First-principles data

| Crystal | Symmetry | System | Theory | Volume in LDA [Å³ per atom] | Formation energy in LDA [eV per atom] | Largest moment on an atom in LDA [μB] |
|---|---|---|---|---|---|---|
| Zr2NiAl3 | P63/mmc | compare: mixture | LDA | 15.75 | -0.600 | 0.00 |